First-principles data

When B2 nitinol (space group #221) is calculated with PBEsol, the formation enthalpy is -0.36 eV atom⁻¹. When it is measured, the formation enthalpy is -15.9 kcal/mol (CsCl type, 298 K).
We ran RPA@r2SCAN on trigonal C2 Cr3 N3 Ta2 (space group #156) and found that its formation enthalpy is -0.48 eV atom⁻¹.